First-principles data

monoclinic hafnium oxide (P21/c), strontium substitutional on hafnium paired with a titanium substitutional on hafnium, spin-1/2 center with charge -1 and roughly C1 symmetry by r²SCAN on HSE06 geometries (remark: this charge is never the stable one) => net spin on all the Hf atoms -0.02 electrons, net spin on all the O atoms 1.03 electrons, net spin on all the Sr atoms 0.01 electrons, net spin on all the Ti atoms -0.02 electrons
HfZrO4 (Pc), La on Zr's site next to W on Hf's site, polar orthorhombic phase, Hf and Zr in alternate (001) planes, charge -3, spin 1, about C1 symmetry by PBEsol on HSE06 geometries => net spin on all the Hf atoms 0.11 electrons, net spin on all the La atoms 0.01 electrons, net spin on all the O atoms 0.51 electrons, net spin on all the W atoms 1.32 electrons, net spin on all the Zr atoms 0.04 electrons